Computed values

When an O atom (bonded to 1 In and 2 Ga at 1.83 to 2.11 Å) in amorphous InGaZnO4 of low density (5.53 g/cm³) (defect-free, quenched sample 5) is calculated with r2SCAN with semicore states (remark: such values missed their lab check; a learned potential made the glass), the ¹⁷O quadrupole coupling constant (C_Q) is 5.76 MHz.
When an O atom (bonded to 3 In; 3.91 Å from the defect) at interstitial H (charge -1; as a hydroxyl; nearest metals Zn at 2.4 Å, Zn at 2.5 Å, In at 2.7 Å, In at 2.7 Å and In at 3.5 Å) in a-In-Zn-O (cation ratio In:Zn = 5:1) is calculated with LAK on r2SCAN geometries (remark: such values missed their lab check; a learned potential made the glass; it may ionize in a larger cell; metals trap two of the electrons, and in HSE06 such forms are almost never as stable as charge +1; includes a lasting rearrangement of the glass), the ¹⁷O quadrupole coupling constant (C_Q) is 5.37 MHz.
We ran r2SCAN on an O atom (bonded to 3 In at 2.09 to 2.12 Å) in a-In-Zn-O (cation ratio In:Zn = 1:1) (defect-free, quenched sample 2) (remark: such values missed their lab check; a learned potential made the glass) and found that its ¹⁷O quadrupole coupling constant (C_Q) is 4.32 MHz and its asymmetry η_Q of the quadrupole coupling tensor is 0.53.
When an O atom (bonded to 3 In and 1 Ga at 1.97 to 2.29 Å) in In-Ga-Zn oxide (amorphous, 2:1:1 metal atomic ratio) (defect-free, quenched sample 6) is calculated with HSE06 on r2SCAN geometries (remark: such values missed their lab check; a learned potential made the glass), the ¹⁷O quadrupole coupling constant (C_Q) is -1.46 MHz.
When an O atom (bonded to 2 Ga and 1 Zn; to 2 Ga and 2 Zn without the defect; 2.84 Å from the defect) at an O vacancy holding one H (charge -1; as H on metal; the missing O was bonded to 2 Ga and 1 Zn; nearest metals Ga at 1.3 Å, Ga at 2.0 Å, Zn at 2.1 Å, Ga at 3.1 Å and Ga at 3.3 Å) in a-Ga-Zn-O (cation ratio Ga:Zn = 2:1) is calculated with LAK on r2SCAN geometries (remark: such values missed their lab check; a learned potential made the glass; metals trap two of the electrons, and in HSE06 such forms are almost never as stable as charge +1), the ¹⁷O quadrupole coupling constant (C_Q) is 4.64 MHz.
We ran LAK on r2SCAN geometries on an O atom (bonded to 4 Ga; 3.50 Å from the defect) at an O vacancy (charge +2; the missing O was bonded to 3 Ga; nearest metals Ga at 2.1 Å, Ga at 2.4 Å, Ga at 3.0 Å, Ga at 3.2 Å and Ga at 3.5 Å) in amorphous form of Ga₂O₃ (remark: such values missed their lab check; a learned potential made the glass; the structure isn't a minimum in HSE06; includes a lasting rearrangement of the glass) and found that its ¹⁷O quadrupole coupling constant (C_Q) is 2.63 MHz.
When an O atom (bonded to 2 In, 1 Ga and 1 Zn; to 2 In and 1 Ga without the defect; 3.46 Å from the defect) at an O vacancy holding one H (charge -1; as H on metal; the missing O was bonded to 2 In and 2 Zn; nearest metals In at 2.1 Å, Zn at 2.2 Å, Zn at 2.3 Å, In at 2.4 Å and In at 2.8 Å) in In-Ga-Zn oxide (amorphous, 4:2:3 metal atomic ratio) is calculated with r2SCAN (remark: such values missed their lab check; a learned potential made the glass; it may ionize in a larger cell; metals trap two of the electrons, and in HSE06 such forms are almost never as stable as charge +1), the ¹⁷O quadrupole coupling constant (C_Q) is -2.40 MHz and the asymmetry η_Q of the quadrupole coupling tensor is 0.50.
When an O atom (bonded to 2 Ga and 1 Zn; 3.35 Å from the defect) at an O vacancy holding two H (charge +2; as one H on metal and a hydroxyl; the missing O was bonded to 1 Ga and 3 Zn; nearest metals Ga at 1.7 Å, Zn at 2.1 Å, Zn at 2.2 Å, Zn at 2.7 Å and Ga at 3.0 Å) in In-Ga-Zn oxide (amorphous, 1:3:2 metal atomic ratio) is calculated with r2SCAN (remark: such values missed their lab check; a learned potential made the glass; includes a lasting rearrangement of the glass), the ¹⁷O quadrupole coupling constant (C_Q) is 5.32 MHz and the asymmetry η_Q of the quadrupole coupling tensor is 0.42.